## freestanding ZrO2 membrane with (101) faces and 6 cation layers, derived from the tetragonal P42/nmc polymorph, bare slab with 1 Zn replacing surface-layer Zr and 1 oxygen vacancy per 45 Å² in-plane cell, indices in the 3.6 × 3.6 × 5.2 Å basis
PBEsol on r2SCAN+rVV10 geometries results
remark: not checked against measurements; the doped film is only metastable
E_sol relative to wurtzite ZnO (taken up) and monoclinic ZrO2 (given off): 0.344 eV per Zn
change in vacuum-level offset upon doping (face nearer the dopants minus far face): -0.01 eV